Calculated properties

r²SCAN+U+rVV10 predicts that CrYCl6 (C2) has an average electron effective mass of 4.40 m_e. r²SCAN predicts that Ti2MoC3 (Pnma) has a plasma energy ħω_p of 3.83 eV, a root mean square (RMS) electron velocity on the Fermi surface of 4.53 ×10⁵ m/s, an interconnect figure of merit ρλ of 16.0 ×10⁻¹⁶ Ω m², a minimum unscreened plasma frequency of 2.15 eV, a Drude plasma energy (maximum over directions) of 5.26 eV and a ρλ product along the best axis of 8.84 ×10⁻¹⁶ Ω m². r²SCAN predicts that Zn4PtPdTi2 (P-4m2) has a stiffness coefficient c11 of 237 GPa, a stiffness coefficient c12 of 68.6 GPa, a stiffness coefficient c13 of 148 GPa, a stiffness coefficient c33 of 158 GPa, a stiffness coefficient c44 of 86.3 GPa and a stiffness coefficient c66 of 8.3 GPa. r²SCAN gives CuPtNi2Sc4 (R-3m) (remark: metallic, and in good metals electrons carry most of the heat) a ratio of bulk to shear moduli (K/G) of 2.39, a speed of longitudinal sound waves of 5.13 km/s, a transverse sound velocity of 2.66 km/s, an average sound speed v_avg of 2.98 km/s, a Debye temperature of 349 K and a κ_L,min of 0.90 W m⁻¹ K⁻¹. r²SCAN predicts that In4Sn3O12 (P-1) has a shear modulus μ of 69.5 GPa, a Young's modulus of 185 GPa, a Poisson's ratio ν of 0.33, a density ρ of 7.23 g cm⁻³, a modulus of hydrostatic compression of 181 GPa and a universal anisotropy index A^U of 0.62. Experiment gives In4Sn3O12 (rhombohedral, fluorite-related, R-3) a density of 7.3 g/cm³ (theoretical (X-ray) density). r²SCAN predicts that InPt2SrGe (P4/nmm) has a 4s-projected electron count per Ge site in the occupied bands of 1.5, a mean energy of the filled germanium 4s states measured from the Fermi level of -9.26 eV, a 4p-projected electron count per Ge site in the occupied bands of 3.0 and a mean energy of the filled germanium 4p states measured from the Fermi level of -3.92 eV. r²SCAN gives Zr4ZnS8 (R-3m) a formation enthalpy of -1.6 eV/atom. r²SCAN predicts that Fe2DyB2 (I4/mmm) has a reflectivity at 450 nm of 46 %, a reflectivity at 550 nm of 47 %, a reflectivity at 633 nm of 47 % and a reflectivity at 650 nm of 48 %. r²SCAN+rVV10 shifted to the HSE06 gap gives C18H16N2O (P-1) a zero-frequency electronic refractive index of 1.90, an ε_∞ of 3.59, a 589 nm refractive index of 2.02, a double refraction at long wavelengths of 0.613, a Δn(589 nm) of 0.836 and a direct optical absorption onset E_onset at 1 μm⁻¹ of 3.06 eV. r²SCAN gives Pd2Ca2Si (C2/c) an interband imaginary permittivity ε″ at 0.5 eV of 55, an interband imaginary permittivity ε″ at 0.75 eV of 23, an interband imaginary permittivity ε″ at 1 eV of 23, an interband imaginary permittivity ε″ at 1.25 eV of 20, an interband imaginary permittivity ε″ at 1.5 eV of 18 and an interband imaginary permittivity ε″ at 2 eV of 17. r²SCAN predicts that Gd4Si2O7Se3 (I41/amd) has a m_h* (ab plane) of 1.2 m_e and a hole effective mass along c of 0.79 m_e. r²SCAN predicts that Pt6MnZr (P4/mmm) has a net spin moment of 0.6 μB/atom. r²SCAN predicts that CrMgSc2C (P4/mmm) has a magnetic moment on the scandium atom of -0.09 Bohr magnetons, a magnetic moment on the magnesium atom of -0.13 Bohr magnetons, a magnetic moment on the chromium atom of 2.23 Bohr magnetons and a magnetic moment on the carbon atom of -0.21 Bohr magnetons. r²SCAN+rVV10 gives Rb3Sm2TmTe6 (C2/m) (remark: 4f levels left out) an energy above the convex hull of 1 meV per atom and a density ρ of 5.55 g cm⁻³. r²SCAN gives NiCo (C2/m) a hyperbolic bandwidth of 0.00 eV and a mean imaginary part of the interband dielectric function from 800 to 2500 nm of 39. r²SCAN+rVV10 gives C34H30N2NiO12 (P-1) a m_e* (8° from [110]) of 2.7 m_e, a m_e* (17° from [1−1−1]) of 20 m_e and a m_e* (7° from [01−1]) of 26 m_e.